Computed values

PET-OMat-S (machine-learned potential) predicts that cubic MnZn$_4$ (space group Im$\bar{3}$m, No. 229) (+2% uniaxial strain along [001]) (remark: not the ground state) has a strain energy E$_s$ of 0.608 meV atom⁻¹ and a uniaxial normal stress (compression negative) of 0.501 GPa.

rev-vdW-DF2 gives monoclinic NbSnSe$_2$Te$_2$ (space group P2/m, No. 10) a N(E) within ~0.2 eV of E$_F$ of 0.406 states/eV per atom.

PBE gives tetragonal WSiC$_2$ (space group P$\bar{4}$m2, No. 115) a wavenumber of the lowest-lying optical phonon at the Brillouin zone centre (negative if imaginary) of 197.1 cm^-1.

PBE gives monoclinic SrFe$_2$Bi$_2$ (space group Pm, No. 6) an E$_{form}$ of 0.10 eV/atom.

PBEsol predicts that a sheet of Mo4Se7S (+1% biaxial strain in its plane) (remark: doubtful) has a VBM depth below vacuum of 5.39 eV.

SevenNet-0 (machine-learned potential) predicts that TiSn3Se8 (space group R-3m) has an elastic modulus C$_{44}$ of 9.67 GPa, a ν$_H$ of 0.304, a longitudinal wave velocity of the polycrystalline aggregate of 2.734 km/s, a v$_t$ (polycrystal) of 1.450 km/s and a θ$_D$ from the mean sound velocity of 161.0 K.

HSE06 predicts that a freestanding sheet of InSb$_3$Se$_2$Te$_4$ (on the lattice of BiSb3Se2Te4) (remark: doubtful) has a VBM depth below vacuum of 5.30 eV.

SevenNet-0 (machine-learned potential) gives trigonal CoPdCu (space group P$\bar{3}$m1, No. 164) (-1.5% biaxial strain in the (0001) plane) a strain energy E$_s$ of 6.030 meV atom⁻¹ and an avg. in-plane stress (+ = tension) of -5.185 GPa.

r2SCAN gives tetragonal SrLaAlO$_4$ (SLAO) (space group I4mm, No. 107) a wavenumber of the lowest-lying optical phonon at the Brillouin zone centre (negative if imaginary) of 122.6 cm^-1.

revPBE predicts that hexagonal Cu$_5$Sn (space group P$\bar{6}$m2, No. 187) has a calculated E$_g$ of 0.00 eV. In experiments on Cu5Sn (phase not stated), the band gap is 0 eV (metallic, no gap).

PW91 predicts that orthorhombic CrZn$_3$As$_2$Cl$_2$ (space group Cmm2, No. 35) (+6.75% shear strain between [010] and [001]) has a N(E) within ~0.2 eV of E$_F$ of 0.230 states/eV per atom, a spin polarization around the Fermi energy of 94.63 % and a maximum spin magnetic moment on a single atom of 3.691 Bohr magnetons.

PBE predicts that tetragonal VO$_2$ (vanadium dioxide) (space group I4$_1$/amd, No. 141) has a density of 4.163 g/cm3, an average nearest-neighbor distance ⟨d$_{NN}$⟩ of 1.925 Å, a unit cell dimension a of 3.769 Å, a lattice parameter c of 9.315 Å and a shortest V–X distance (X any atom) of 1.925 Å. Experiment gives VO2 (P21/c) a density of 4.65 g/cm³ (specific gravity).